Compound; Case; Functional; Result
gas-phase abstraction Mo(PhEt)2 + OH → Mo(cyclo[C(CHCH3)CHCHCHCHCH])(PhEt) + H2O; PhEt: ethylbenzene; ωB97X-D3(BJ); "Δ‡S at 298 K and 1 bar (doublet PES, referenced to separated reactants) -138.5 J/(mol K); ΔE_ZPE (doublet TS minus separated reactants) -2.0 kJ/mol"
the gas-phase addition WO2Cl2 + CH3OH → WO(CH3O)(OH)Cl2; -; ωB97X-D3(BJ); "molar activation entropy from infinitely separated reactants along the singlet reaction path at 1 bar and 298 K -165.6 J/(mol K); ZPE contribution to ΔH‡ relative to the separated reactants on the singlet surface -5.8 kJ/mol"